{"compound": "perovskite (BaTiO3)_8 containing 3 Ba-site La and 3 Ti-site Al", "system": "one quasi-random cell, stress-free", "method": "LDA", "remark": "not checked against measurements", "ΔE vs. 0.625 BaTiO3 (perovskite) + 0.375 LaAlO3 (perovskite) [meV per formula unit]": 132.8}